DFT results

r²SCAN gives Al2 Cr1 S4 (space group P-1, no. 2) a calculated band-gap energy of 0.2 eV.
M06-2X gives wadsleyite (Mg2SiO4) ((001) biaxial strain, ε = +2.4%) a calculated band-gap energy of 9.6 eV. Experimentally, unstrained Mg2SiO4 (forsterite, Pnma) has an optical gap of 7.5 eV (single crystal, onset of absorption, possibly excitonic, band gap may be higher, optical transmission).
GGA-PBEsol gives Rh4As4Te3Se (space group R3) a V/N of 19 Å³ per atom.
HSE predicts that Ag4 Co3 Ir1 Te8 (space group R-3m, no. 166) (-3% (0001) biaxial strain, out-of-plane dimension fixed) has a near-Fermi-level density of states (DOS, window half-width ≈ 0.4 eV) of 0.193 states/eV per atom, a strain energy per atom of 21.36 meV/atom and an average in-plane normal stress (+ tensile, − compressive) of -4.594 GPa.